DFT results

crystal  system  method  remark  quadrupole coupling C_Q of ²H [MHz]  field-gradient asymmetry η
amorphous InGaZnO4 (cooled at 3 K/ps)  H atom (of a hydroxyl; nearest O at 0.969 and 2.08 Å; its O has Ga at 1.97 Å (which has 4 O), In at 2.19 Å (6 O)) at interstitial H (charge -1; as a hydroxyl; nearest metals Ga at 2.4 Å, Ga at 2.5 Å, Zn at 2.5 Å, Ga at 2.8 Å and In at 2.8 Å)  LAK on r2SCAN geometries  such values missed their lab check, which had only other elements; a learned potential made the glass; the structure isn't a minimum in HSE06; metals trap two of the electrons, and in HSE06 such forms are almost never as stable as charge +1; includes a lasting rearrangement of the glass  0.282  0.04